DFT results

Formula  Space group  Case  Functional  Remark  Result
ordered In0.5Ga0.5Cl3  -  sheet  BLYP+D3  -  mean in-plane Young's modulus of the sheet 22.70 N/m
KLiPdCl6  P312  -  LDA  -  formation energy -1.37 eV/atom
Ca2Al3Ga5  C222  -  PET-MAD-S 1.6 (machine-learned potential)  -  formation energy -0.41 eV/atom
tetragonal In2SbBi  I-42d  (110) surface plane, 9.4 Å thick film  HLE16  -  calculated band gap 0.72 eV
orthorhombic tin germanide (SnGe11)  Pmm2  neutral V_{Ge} (site 3 of 7), Ge-rich limit, 24-atom supercell  TPSS  doubtful: it includes the strain energy of another functional's geometry  formation energy 1.28 eV
monoclinic ScSbSe2Te  Cm  sheet, 1L  rVV10  doubtful  ionization energy 5.33 eV
tetragonal Zr4ZnGa intermetallic  P4/mcc  neutral Zr_{Zn}, pure-element reservoirs, 24-atom supercell  TM  doubtful: it includes the strain energy of another functional's geometry  formation energy 0.99 eV
rhombohedral lithium indium selenide (LiInSe2)  R-3m  (11-20) surface plane, 11.7 Å thick film  rev-vdW-DF2  -  electron affinity 4.38 eV
trigonal SrZrTeO6  P312  -  HSE06  -  calculated widest gap near the Fermi level 4.538 eV; calculated gap between filled and empty levels 4.538 eV
orthorhombic hafnium tantalum tungsten silicide (HfTaW2Si2)  Fmm2  (110) surface plane, 4.4 Å thick film  HSE06  -  calculated band gap 0.00 eV
Ba2YO3F  P4/nmm  (100) surface, 8.7 Å film  HSE12s  -  calculated band gap 3.80 eV
Sr3Ca4Zn  P4/mmm  (110) surface, 13.7 Å film  LDA  -  work function 1.47 eV
tetragonal Ta4Ru intermetallic  I4/m  (100) surface plane, 3.6 Å thick film  HSE06  -  work function 4.05 eV
tetragonal TiRhCu intermetallic  I4mm  (110) surface plane, 8.9 Å thick film  HSE06  doubtful: it includes the strain energy of another functional's geometry  surface energy 2.02 J/m2
orthorhombic copper gallium germanide (Cu12GaGe3)  Fmm2  -  PET-OMAD-S (machine-learned potential)  -  volume 12.1 Å³/atom
trigonal NbWS3Se  P3m1  -  r²SCAN  doubtful: it includes the strain energy of another functional's geometry  formation energy -0.94 eV/atom
rhombohedral strontium titanium oxide (SrTiO3)  R-3  (11-20) surface plane, 8.0 Å thick film  MACE-MPA-0 (machine-learned potential)  -  surface energy 0.58 J/m2
monoclinic magnesium mercury zinc sulfide (Mg2Hg2ZnS5)  Cm  -  HSE06  -  lattice constant a 13.36 Å; lattice constant b 4.040 Å; lattice constant c 9.909 Å
monoclinic ordered Sn0.25Ge0.625Si0.125  Pm  As_{Sn} (next to 2 Ge and 2 Si), doped with 25% arsenic  r²SCAN  -  density of states within about 0.4 eV of the Fermi level 0.198 states/eV per atom
tetragonal Ca2Zn3InGa4 intermetallic  P-4m2  neutral H_{i}, pure-element reservoirs, 30-atom supercell  PET-OMAD-S (machine-learned potential)  -  formation energy 0.30 eV
monoclinic ordered Sn0.5Ge0.25Si0.25  P2_1/m  (001) surface plane, d_slab = 14.0 Å, hydrogen termination  TASK  -  ionization energy 4.55 eV
tetragonal Mo8Rh4AlNi3 intermetallic  I4/mmm  -  PBEsol  -  longitudinal speed of sound in a polycrystal 6.285 km/s; transverse speed of sound in a polycrystal 3.271 km/s; elastic Debye temperature 454.4 K
cubic Co2FeAl intermetallic  Fm-3m  Cd_{Al}, 1 in every 8 substituted  PET-OMat-S (machine-learned potential)  -  substitution energy 2.61 eV
monoclinic VSn2S4Se2  C2/m  -  PBEsol+DMFT  -  largest lasting moment of a d shell in the paramagnet 1.091 μB; largest instantaneous moment of a d shell 1.936 μB; mass enhancement of the quasiparticles 1.919
cubic cesium iridium fluoride (Cs2IrF6)  Fm-3m  neutral F_{i}, 36-atom simulation cell  PBEsol  -  density of states within about 0.4 eV of the Fermi level 0.544 states/eV per atom; spin polarisation near the Fermi level -65.09 %; net spin moment of the cell 5 μB; largest spin moment on one atom 0.651 μB
tetragonal tin telluride (SnTe3)  P4/nmm  (100) surface plane, 4.4 Å thick film  PBEsol+D3  doubtful  work function 3.91 eV
monoclinic PdNb2Se2S4  C2/m  -  HSE06+D3(BJ)  doubtful: it includes the strain energy of another functional's geometry  formation energy -0.96 eV/atom
MgCdZn2O4  I-4  N substituting for O, 1 in 16  HSE06  -  calculated widest gap near the Fermi level 1.663 eV; calculated gap between filled and empty levels 1.663 eV; net spin moment of the cell 1 μB; largest spin moment on one atom 0.635 μB
tetragonal barium tin phosphide (Ba4SnP)  P4/mmm  (101) surface plane, 13.7 Å thick film  r²SCAN+SOC  -  density of states within about 0.2 eV of the Fermi level 0.578 states/eV per atom
tetragonal V2Sn intermetallic  I4/mmm  (100) surface plane, 8.1 Å thick film  PBEsol  -  density of states within about 0.2 eV of the Fermi level 0.882 states/eV per atom
monoclinic In2Ga2PAs3  Pm  neutral P_{In} (site 2 of 4), pure-element reservoirs, 32-atom supercell  PBEsol  doubtful  formation energy 1.78 eV
In2Ga4Te5Se  -  Sb_{Te} (site 3 of 5) in a sheet, 1 in every 15 substituted  LDA  doubtful  work function 5.18 eV